Calculated properties

Crystal	System	Theory	Remark	Result
amorphous In-Ga-Zn oxide (In:Ga:Zn = 5:1:6)	Zn atom (bonded to 4 O at 1.93 to 2.11 Å), defect-free, quenched sample 6	LAK on r2SCAN geometries	such values missed their lab check; a learned potential made the glass	nuclear quadrupole coupling constant C_Q of ⁶⁷Zn 29.9 MHz
amorphous InGaZnO$_{4}$ cooled from the melt at 3 K/ps	Zn atom (bonded to 3 O; to 4 O without the defect; 1.64 Å from the defect) at an O vacancy (charge 0; the missing O was bonded to 1 In, 1 Ga and 1 Zn; nearest metals Ga at 1.6 Å, Zn at 1.6 Å, In at 1.9 Å, Ga at 3.5 Å and Ga at 3.6 Å)	HSE06 on r2SCAN geometries	such values missed their lab check; a learned potential made the glass	nuclear quadrupole coupling constant C_Q of ⁶⁷Zn -11.1 MHz
amorphous multicomponent oxide with In, Ga and Zn cations in a mole ratio of 3:2:1	Zn atom (bonded to 4 O; 3.03 Å from the defect) at an O vacancy holding one H (charge -1; as H on metal; the missing O was bonded to 2 In, 1 Ga and 1 Zn; nearest metals Ga at 1.6 Å, In at 2.1 Å, In at 2.2 Å, Zn at 2.9 Å and Zn at 3.0 Å)	HSE06 on r2SCAN geometries	such values missed their lab check; a learned potential made the glass; it may ionize in a larger cell; metals trap two of the electrons, and in HSE06 such forms are almost never as stable as charge +1	nuclear quadrupole coupling constant C_Q of ⁶⁷Zn 30.3 MHz
amorphous multicomponent oxide with In, Ga and Zn cations in a mole ratio of 1:4:1	Zn atom (bonded to 4 O at 1.89 to 2.22 Å), defect-free, quenched sample 5	LAK on r2SCAN geometries	such values missed their lab check; a learned potential made the glass	nuclear quadrupole coupling constant C_Q of ⁶⁷Zn 42.7 MHz
amorphous In-Zn oxide (In:Zn = 1:2)	Zn atom (bonded to 4 O at 1.89 to 2.12 Å), defect-free, quenched sample 5	r2SCAN with semicore states	such values missed their lab check; a learned potential made the glass	nuclear quadrupole coupling constant C_Q of ⁶⁷Zn -15.3 MHz
amorphous oxide of In and Zn in the atomic ratio 1:5	Zn atom (bonded to 4 O; 3.93 Å from the defect) at an O vacancy (charge +2; the missing O was bonded to 4 Zn; nearest metals Zn at 2.0 Å, Zn at 2.1 Å, Zn at 2.3 Å, Zn at 2.5 Å and Zn at 3.3 Å)	HSE06 on r2SCAN geometries	such values missed their lab check; a learned potential made the glass; includes a lasting rearrangement of the glass	nuclear quadrupole coupling constant C_Q of ⁶⁷Zn -28.1 MHz
amorphous Ga-Zn oxide (Ga:Zn = 1:1)	Zn atom (bonded to 4 O; 3.44 Å from the defect) at an O vacancy holding two H (charge +2; as one H on metal and a hydroxyl; the missing O was bonded to 2 Ga and 1 Zn; nearest metals Ga at 1.5 Å, Zn at 2.4 Å, Ga at 2.5 Å, Zn at 3.1 Å and Zn at 3.3 Å)	HSE06 on r2SCAN geometries	such values missed their lab check; a learned potential made the glass; the sign means little, as η is near 1	nuclear quadrupole coupling constant C_Q of ⁶⁷Zn 26.1 MHz
amorphous oxide of Ga and Zn in the atomic ratio 1:5	Zn atom (bonded to 4 O; 3.88 Å from the defect) (the higher in coupling of 2 such) at an O vacancy (charge 0; the missing O was bonded to 4 Zn; nearest metals Zn at 1.5 Å, Zn at 1.5 Å, Zn at 1.9 Å, Zn at 2.4 Å and Zn at 3.4 Å)	HSE06 on r2SCAN geometries	such values missed their lab check; a learned potential made the glass	nuclear quadrupole coupling constant C_Q of ⁶⁷Zn 17.2 MHz
amorphous oxide of Ga and Zn in the atomic ratio 5:1	Zn atom (bonded to 3 O; to 4 O without the defect; 1.59 Å from the defect) at an O vacancy (charge 0; the missing O was bonded to 2 Ga and 1 Zn; nearest metals Zn at 1.6 Å, Ga at 1.7 Å, Ga at 1.7 Å, Ga at 3.2 Å and Ga at 3.7 Å)	r2SCAN	such values missed their lab check; a learned potential made the glass	nuclear quadrupole coupling constant C_Q of ⁶⁷Zn 22.5 MHz; quadrupolar asymmetry 0.58
amorphous In-Ga-Zn oxide (In:Ga:Zn = 1:3:6)	Zn atom (bonded to 4 O; 3.45 Å from the defect) at an O vacancy holding two H (charge 0; as two H on metals; the missing O was bonded to 3 In and 1 Zn; nearest metals Zn at 2.3 Å, In at 2.3 Å, In at 2.4 Å, In at 2.5 Å and In at 3.0 Å)	HSE06 on r2SCAN geometries	such values missed their lab check; a learned potential made the glass; the sign means little, as η is near 1	nuclear quadrupole coupling constant C_Q of ⁶⁷Zn -19.9 MHz
amorphous In-Ga-Zn oxide (In:Ga:Zn = 1:1:4)	Zn atom (neighbours O at 1.84, 1.91 and 1.92 Å; nearest metal Zn at 2.98 Å; 2.73 Å from the defect) at interstitial H (charge +1; as a hydroxyl; nearest metals Zn at 2.4 Å, In at 2.5 Å, Zn at 2.5 Å, In at 2.6 Å and Zn at 2.7 Å)	r2SCAN	such values missed their lab check; a learned potential made the glass; includes a lasting rearrangement of the glass	nuclear quadrupole coupling constant C_Q of ⁶⁷Zn 49.8 MHz; quadrupolar asymmetry 0.63
amorphous oxide of Ga and Zn in the atomic ratio 1:2	Zn atom (bonded to 4 O; to 5 O without the defect; 2.04 Å from the defect) at an O vacancy with one H 3.9 Å away (charge -1; as H on metal; the missing O was bonded to 1 Ga and 3 Zn; the metals nearest to the vacant site are Zn at 1.5 Å, Zn at 1.6 Å, Zn at 1.8 Å, Zn at 2.0 Å and Zn at 3.3 Å)	r2SCAN	such values missed their lab check; a learned potential made the glass; metals trap two of the electrons, and in HSE06 such forms are almost never as stable as charge +1	nuclear quadrupole coupling constant C_Q of ⁶⁷Zn 16.0 MHz; quadrupolar asymmetry 0.62